With RPBE, we obtain for Σ3 [1-10] tilt ATGB in fcc Rh with (441) and (225) terminating planes (remark: not checked against measurements) a work of separation, W_sep of 3.64 J/m².
With LAK on r2SCAN geometries, we obtain for an O atom (bonded to 4 Ga; 3.39 Å from the defect) at interstitial H (charge +1; as a hydroxyl; nearest metals Ga at 2.5 Å, Ga at 2.7 Å, Ga at 2.8 Å, Ga at 2.8 Å and Ga at 2.8 Å) in amorphous Ga2O3 (remark: such values missed their lab check; a learned potential made the glass) an electric quadrupole coupling constant C_Q of the O-17 nucleus of 2.71 MHz.